Ru2CuNi2Co2 [Pm]
functional: HSE06
computed band gap: 0.00 eV

BaMgO2 [Pnma], (010) surface, 5.2 Å film
functional: HISS
electron affinity: 1.31 eV

Nb2Mn3Al [P63/mmc], (10-10) surface, 4.2 Å film
functional: PBEsol
work function: 4.03 eV

ordered Ga0.5Al0.5As [P-3m1]
functional: r²SCAN
density of states within about 0.4 eV of the Fermi level: 0.316 states/eV per atom